First-principles data

surface reaction CH2CHCH_ads → C2H2_ads + CH2_ads on CoSi2(111), Si termination by r2SCAN+rVV10//rev-vdW-DF2 (remark: not checked against measurements) → reaction energy with each species adsorbed separately -0.03 eV
A-type lanthanum(III) oxide, Si substituting for La, charge +1, atom: O with 1 Si at 1.68 Å and 3 La at 2.41 to 2.42 Å, 1.7 Å from the defect by r2SCAN ΔSCF (remark: such values missed their lab check) → O 1s binding energy shift with respect to the corresponding site in the pristine bulk 1.45 eV, O 1s core-level binding energy shift relative to the average over O sites in the perfect crystal 1.58 eV, initial-state O 1s binding-energy shift with respect to the corresponding site in the pristine crystal 0.78 eV, final-state contribution to the O 1s core-level shift relative to the same site in the perfect crystal 0.67 eV
gas-phase reaction SnH2F2 → SnH2F + F by a collision-limit estimate on ωB97M-V//PBE0-D3(BJ) (remark: not checked against measurements) → upper limit of log10 k∞ (k∞ in s⁻¹) at 200 °C -36.9, upper limit of log10 k∞ (k∞ in s⁻¹) at 300 °C -27.5, upper limit of log10 k∞ (k∞ in s⁻¹) at 400 °C -20.9
IGZO (ZnInGaO4) [R3m], Y substituting for Zn, ordered structure, +1 charge state, defect concentration 1×10²⁰ cm⁻³, electron-phonon scattering neglected by HSE06 (partly with r2SCAN force constants) + T-matrix and Boltzmann transport (remark: the same calculation in r2SCAN missed its lab check on dopants that give free carriers; the defect's scattering is probably a little low; the real, disordered material conducts heat much less well) → ⟨τ_ph-def⁻¹⟩ at 0.5 THz (IFC perturbation only) 0.030 ns⁻¹, ⟨τ_ph-def⁻¹⟩ at 1 THz (IFC perturbation only) 0.39 ns⁻¹, ⟨τ_ph-def⁻¹⟩ at 1.5 THz (IFC perturbation only) 2.7 ns⁻¹, ⟨τ_ph-def⁻¹⟩ at 2 THz (IFC perturbation only) 7.1 ns⁻¹, ⟨τ_ph-def⁻¹⟩ at 3 THz (IFC perturbation only) 50 ns⁻¹, ⟨τ_ph-def⁻¹⟩ at 4 THz (IFC perturbation only) 19 ns⁻¹
clean Mo(110) surface, Mo(CO)6 adsorbed on a full inhibitor layer of 1-octanethiol (bound by OctSH → C8H17S* + ½ H2; 5.9 per nm²), 1.54 nm² supercell, gas pressure 10 Pa by transition-state theory on optB88-vdW//r2SCAN+rVV10 (remark: not checked against measurements; with estimated vibrations) → log10(equilibrium coverage) of the molecularly adsorbed species at 250 °C, as a fraction of sites and with reactions neglected -8.6
gaseous Nb(NH2)⁺, quartet, cation of: amidoniobium by ωB97X-D3(BJ) → net atomic charge of niobium in the Hirshfeld scheme 1.03 e, q_Hirshfeld(NH2 ligand) -0.03 e, integrated spin density on the Nb atom (Hirshfeld partitioning) 2.98, Hirshfeld spin population on the NH2 ligand 0.02
the reaction CH3CH(CH3)O* → CH3CHCH3* + O* on Al-terminated γ-TiAl(110) by harmonic transition-state theory on r2SCAN+rVV10//rev-vdW-DF2 (remark: the same calculation in rev-vdW-DF2 missed its lab check on barriers; the slab's lower magnetic state isn't used) → log10 k_f(200 °C) in s⁻¹ 3.7, log10 k_f(300 °C) in s⁻¹ 5.5, log10 k_f(400 °C) in s⁻¹ 6.7, base-10 logarithm of the per-site reverse rate constant in s⁻¹ at 300 °C and unit coverages -2.5
an isolated pair of neutral Tc and Pd atoms, lowest electronic state found, the interaction energy over the bare nuclei's repulsion by scalar-relativistic r2SCAN (remark: not checked against measurements) → screening function at an interatomic distance of 0.3 Å 0.122, screening function at an interatomic distance of 0.35 Å 0.0977, screening function at an interatomic distance of 0.4 Å 0.0768, screening function at an interatomic distance of 0.45 Å 0.0612, screening function at an interatomic distance of 0.5 Å 0.0499, screening function at an interatomic distance of 0.6 Å 0.0342